| formula | case | theory | remark | Bader charge of the reacting W atom at the transition state [e] | Bader charge of the reacting Hf atom at the transition state [e] | Bader charge of the reacting N atom at the transition state [e] |
|---|---|---|---|---|---|---|
| pristine W(110) | reaction Hf(NMe2)4 → Hf(NMe2)3* + NMe2* (Hf(NMe2)4 = tetrakis(dimethylamido)hafnium) at a full inhibitor layer of pyridine (bound by pyridine → C5H4N* + ½ H2; 4.7 per nm²), less one molecule per cell,, surface cell area 1.48 nm² | r2SCAN+rVV10 | the inhibitors move aside, over an unknown barrier | 0.37 | 2.35 | -1.18 |